Computed values

DFT-r2SCAN gives Au4Ag2Sn3 (#12) a formation energy of -0.03 eV/atom.

DFT-r2SCAN predicts that the (010) surface of Na6MgSn2 (C2/m) (10.9 Å film) has a work function of 3.27 eV.

mBEEF gives LaPdAlGaGe (#5) (remark: doubtful: it includes the strain energy of another functional's geometry) an energy of mixing from LaPdGa2Ge and LaPdAl2Ge in the Imm2 structure of 23.08 meV/atom.

PBEsol+SOC predicts that Ag substituting for In in InNbO4 (P2/c) (25% Ag) (remark: doubtful: the cells may be in different spin or electronic states, so their differences needn't come from the stated change) has a net spin moment of the cell of 1.984 μB.

HISS gives a neutral V(O) center in a sheet of CaO4Cl2 (28-atom cell) a theoretical widest gap near the Fermi level of 5.447 eV and a theoretical gap between filled and empty levels of 5.447 eV.

DFT-PBEsol gives RhSn2 (#140) a density of states within about 0.2 eV of the Fermi level of 0.393 states/eV per atom.

r2SCAN+D3(BJ) gives a sheet of Janus SnSSe (P3m1) (5 layers) (remark: doubtful) an ionization energy of 6.68 eV.

DFT-r2SCAN gives a neutral Re(i) center in PbReF6 (#148) (32-atom cell) (remark: doubtful) a largest shift of a host atom of 1.941 Å.